Computed values

At the r2SCAN level, Hf2RhCu3 (space group P4mm) shows a R(450 nm) of 50 %, a R(550 nm) of 44 %, a R(633 nm) of 46 % and a R(650 nm) of 45 %.

At the r2SCAN level, Hf2Zn (space group I4/mcm) shows a R(450 nm) of 57 %, a R(550 nm) of 57 %, a R(633 nm) of 56 % and a R(650 nm) of 57 %.

At the r2SCAN level, TmCuSb2 (space group P4/nmm) shows a R(450 nm) of 48 %, a R(550 nm) of 48 %, a R(633 nm) of 49 % and a R(650 nm) of 49 %.

At the r2SCAN level, Ba2Ca3Si7 (space group P-62m) shows a R(450 nm) of 43 %, a R(550 nm) of 38 %, a R(633 nm) of 33 % and a R(650 nm) of 34 %.

According to r2SCAN, NbRh6Sn (space group P4/mmm) has a R(450 nm) of 67 %, a R(550 nm) of 66 %, a R(633 nm) of 62 % and a R(650 nm) of 62 %.

According to r2SCAN, SrGaSn (space group P-6m2) has a R(450 nm) of 40 %, a R(550 nm) of 48 %, a R(633 nm) of 35 % and a R(650 nm) of 33 %.

At the r2SCAN level, ThTc2Si2 (space group I4/mmm) shows a R(450 nm) of 43 %, a R(550 nm) of 39 %, a R(633 nm) of 44 % and a R(650 nm) of 46 %.

According to r2SCAN, AgGa3 (space group Pmm2) has a R(450 nm) of 83 %, a R(550 nm) of 83 %, a R(633 nm) of 80 % and a R(650 nm) of 80 %.

According to r2SCAN, HfRh6In5 (space group Cmmm) has a R(450 nm) of 50 %, a R(550 nm) of 49 %, a R(633 nm) of 48 % and a R(650 nm) of 48 %.

At the r2SCAN level, Pr2AuP2O (space group C2/m) shows a R(450 nm) of 36 %, a R(550 nm) of 38 %, a R(633 nm) of 35 % and a R(650 nm) of 36 %.

According to r2SCAN, Zr2TiPdN (space group P4/mmm) has a R(450 nm) of 50 %, a R(550 nm) of 48 %, a R(633 nm) of 50 % and a R(650 nm) of 51 %.

According to r²SCAN+rVV10, Mg2In5Bi5 (space group C2/m) has a R(450 nm) of 69 %, a R(550 nm) of 70 %, a R(633 nm) of 70 % and a R(650 nm) of 69 %.

At the r2SCAN level, La2Ni3ZnGa4 (space group P-4m2) shows a R(450 nm) of 47 %, a R(550 nm) of 52 %, a R(633 nm) of 60 % and a R(650 nm) of 61 %.

According to r2SCAN, LaSc4Al5 (space group P4/mmm) has a R(450 nm) of 59 %, a R(550 nm) of 59 %, a R(633 nm) of 60 % and a R(650 nm) of 60 %.

According to r2SCAN, La2CuZn3Ge4 (space group P-4m2) has a R(450 nm) of 58 %, a R(550 nm) of 56 %, a R(633 nm) of 58 % and a R(650 nm) of 59 %.

According to r2SCAN, LaPd4Si12 (space group Im-3) has a R(450 nm) of 57 %, a R(550 nm) of 53 %, a R(633 nm) of 53 % and a R(650 nm) of 53 %.